We ran GGA-PBE on LuAl2B6 (No. 71) and found that its crystal density is 5.57 g/cm³, its energy relative to the most stable decomposition products is 178 meV atom⁻¹, its E_coh is 5.55 eV per atom and its DOS at the Fermi level is 0.22 per eV per atom.
We ran GGA-PBE on BeCO3 (beryllium carbonate) (No. 152) and found that its crystal density is 2.54 g/cm³, its energy relative to the most stable decomposition products is 22 meV atom⁻¹ and its E_coh is 6.08 eV per atom.
When Li2CoMnS4 (No. 82) is calculated with r2SCAN meta-GGA, the crystal density is 2.73 g/cm³, the energy relative to the most stable decomposition products is 125 meV atom⁻¹, the E_coh is 3.77 eV per atom and the DOS at the Fermi level is 0.35 per eV per atom.
When La2Mn2Si2N (No. 12) is calculated with r2SCAN meta-GGA, the crystal density is 5.79 g/cm³, the energy relative to the most stable decomposition products is 32 meV atom⁻¹, the E_coh is 4.92 eV per atom and the DOS at the Fermi level is 0.28 per eV per atom.
We ran GGA-PBE on Cs4RbCl5 (No. 87) and found that its crystal density is 3.07 g/cm³, its energy relative to the most stable decomposition products is 3 meV atom⁻¹ and its E_coh is 3.08 eV per atom.
When Ba2RhO4 (No. 139) is calculated with r2SCAN meta-GGA, the crystal density is 6.86 g/cm³, the E_coh is 5.13 eV per atom and the DOS at the Fermi level is 0.40 per eV per atom.
As measured, SnTe (Fm-3m) has a cohesive energy of 568 kJ/mol (heats of formation). As measured, SnTe (rock salt, Fm-3m) has a density of 6383 kg/m³ (300 K). We ran r²SCAN+rVV10 on SnTe (tin monotelluride) (No. 160) and found that its crystal density is 6.40 g/cm³, its energy relative to the most stable decomposition products is -40 meV atom⁻¹ and its E_coh is 3.27 eV per atom.
We ran r²SCAN+rVV10 on HfBe4C3 (R-3m) and found that its crystal density is 6.30 g/cm³, its E_coh is 6.13 eV per atom and its DOS at the Fermi level is 0.051 per eV per atom.
We ran r2SCAN meta-GGA on NiPd2Cu (No. 166) and found that its crystal density is 10.48 g/cm³, its energy relative to the most stable decomposition products is 52 meV atom⁻¹, its E_coh is 4.20 eV per atom and its DOS at the Fermi level is 0.73 per eV per atom.
When CaHfO2(OH)2 (P21/c) is calculated with r²SCAN+rVV10, the crystal density is 5.69 g/cm³, the energy relative to the most stable decomposition products is 41 meV atom⁻¹ and the E_coh is 5.81 eV per atom.
When Hf5CuSb3 (No. 193) is calculated with r2SCAN meta-GGA, the crystal density is 12.16 g/cm³, the energy relative to the most stable decomposition products is -22 meV atom⁻¹, the E_coh is 5.36 eV per atom and the DOS at the Fermi level is 0.42 per eV per atom.
When Li2(N3)Cl (Pmc21) is calculated with GGA-PBE, the crystal density is 1.27 g/cm³, the energy relative to the most stable decomposition products is 24 meV atom⁻¹ and the E_coh is 4.10 eV per atom.
When Ce3Sb (No. 221) is calculated with GGA-PBE, the crystal density is 8.32 g/cm³, the energy relative to the most stable decomposition products is -7 meV atom⁻¹, the E_coh is 4.52 eV per atom and the DOS at the Fermi level is 2.45 per eV per atom.
We ran r2SCAN meta-GGA on LiPt4Ga2 (P42/mnm) and found that its crystal density is 13.16 g/cm³, its E_coh is 4.85 eV per atom and its DOS at the Fermi level is 0.26 per eV per atom.
As measured, PbCuVO4(OH) (Pnma) has a density of 5.9 g/cm³ (mottramite). We ran r2SCAN meta-GGA on mottramite (lead copper vanadate hydroxide) and found that its crystal density is 6.23 g/cm³, its energy relative to the most stable decomposition products is -19 meV atom⁻¹ and its E_coh is 4.81 eV per atom.
We ran GGA-PBE on GdPt7 (No. 225) and found that its crystal density is 18.94 g/cm³, its energy relative to the most stable decomposition products is 77 meV atom⁻¹, its E_coh is 5.75 eV per atom and its DOS at the Fermi level is 1.21 per eV per atom.